DFT results

Crystal	System	Method	Remark	Result
Ru(0001), with a quarter layer of O in hcp hollows (2×2)	band of the bend of CH bonded to two C and Pt (the 4th highest in wavenumber of 5 such; 3 modes per cell) at the reacting site after the step Pt(MeCp)Me3 → C9H15Pt* + H* (Pt(MeCp)Me3 dissociates at a C-H bond of the ring's methyl), in-plane cell area of 1.0 nm²	r2SCAN+rVV10	such values missed their lab check in r2SCAN+rVV10; the product may have lower forms	ω_harm (lowest mode of the band) 900 cm-1; harmonic vibrational frequency of the band's highest mode 916 cm-1
In-Ga-Zn oxide (amorphous, 5:1:6 metal atomic ratio)	Zn atom (neighbours O at 1.90, 1.93 and 1.94 Å; nearest metal In at 2.75 Å; 1.9 Å from the defect) at an O vacancy holding one H (charge 0; as H on metal; the missing O was bonded to 2 In and 2 Zn; nearest metals Zn at 1.9 Å, In at 2.0 Å, In at 2.0 Å, Zn at 2.3 Å and Zn at 3.1 Å)	r²SCAN	a learned potential made the glass; it may ionize in a larger cell; this form is never the stable one in HSE06	s-projected atomic spin population (PAW sphere) 0.032 electrons; p-orbital spin population in the atom's PAW sphere 0.045 electrons; nd↑ − nd↓ in the atom's PAW sphere 0.009 electrons
diffusion of the interstitial N along the coincidence interface of C54 TiSi2(001) with bcc Ta(110)	matched at 6:15 surface cells, rotated by 10.7°, Ta strained by 1.6% and 0.2%, with a the shortest axis and c the longest	RPBE	the same calculation in r2SCAN missed its lab check; an idealized interface; the defect probably lies lower away from the interface	Em along [110] 1.71 eV; in-plane migration barrier perpendicular to [110] 1.71 eV; lowest-direction migration energy relative to bulk 0.89 eV; migration barrier in the easiest direction minus the bulk's, plus the segregation energy -2.22 eV
GaAs	As_Ga–O_As center, defect charge of -1	r²SCAN	such values missed their lab check; one k-point can split like atoms by about 0.3 eV	initial-state As 3d BE shift vs. pristine bulk (one atom, 1.4 Å from defect center) 0.32 eV; As 3d binding energy shift from the defect-free crystal in the initial-state approximation, for one atom 3.5 Å from the defect centre (lower value of 2 site types at this distance) -0.78 eV; mean As 3d BE shift vs. defect-free bulk in the initial-state approximation (2 atoms 3.5 Å from the defect centre, higher-valued of 2 groups at this distance) 0.10 eV; initial-state As 3d BE shift vs. pristine bulk (one atom, 3.8 Å from defect center) -0.14 eV; As 3d ΔBE (initial state, defective minus perfect crystal, 2-atom average at 4.0 Å from the defect center) -0.24 eV; As 3d ΔBE (initial state, defective minus perfect crystal, 2-atom average at 4.1 Å from the defect center) -0.36 eV
4H-SiC	F_C–Ga_Si center, 4H polytype, charge +1, spin 1/2, on the hexagonal site of Si and the quasi-cubic site of C, about C1 symmetry, nucleus: Si with 4 C at 1.87 to 1.90 Å, 2.92 Å from the atom with the most spin	PBEsol on HSE06 geometries	this charge is never the stable one	site spin magnetisation (Voronoi-cell integration) 0.023 electrons
tetragonal (P42/nmc) phase of HfO2 doped with Gd on 12.5% of cation sites, with 3.12% of the O sites vacant for charge compensation	on a (111) polar-phase template at -2% epitaxial strain, in its own energetically favored orientation, one Hf28Gd4O62 quasirandom configuration	r2SCAN+rVV10	this method missed its lab check; the tetragonal cell is distorted, and is tetragonal only on average	total energy relative to the ferroelectric orthorhombic (Pca2_1) film -26.7 meV per formula unit
Cl on O's site in amorphous In-Ga-Zn oxide (In:Ga:Zn = 1:1:4)	at an O site originally bonded to Zn at 1.97 Å, Zn at 1.97 Å, In at 2.08 Å, In at 2.48 Å	HSE06 (relaxed in HSE06)	a learned potential made the glass; not checked against measurements; one site in one model; includes a lasting rearrangement of the glass	Fermi level, counted upwards from the conduction band minimum, at which the ion takes two electrons and parts into a neutral O vacancy and a distant ion (charge +1) 0.31 eV
H_i in a-In-Al-O (In:Al = 2:1)	mean value over the sites	HSE06	a learned potential made the glass; not checked against measurements; the RPA puts such levels lower in energy	depth of the (+1/-1) level below the conduction band edge with only the hydride included in charge state -1 -0.79 eV